Simulation summary

Calculations on a surface N atom (bonded to H and 2 Si, and to Al of the adsorbate; 1.0 Å below the adsorbate-free surface's top heavy atom) beside intact adsorbed AlEt3 on amorphous Si3N4 surface with 4.3 NH2 and 4.3 NH groups per nm² (coverage 0.86 per nm²) with PBEsol ΔSCF on r²SCAN+rVV10 geometries (remark: its lab check passed, but had no case like this; one small patch, and a learned potential made the glass; the surface is metastable, as it has a lower form) yield a N 1s core ionization energy (relative to the vacuum level of the surface with no adsorbate, calibrated using one experimental peak) of 402.03 eV and a N 1s core-level shift with respect to the substrate line of 0.87 eV.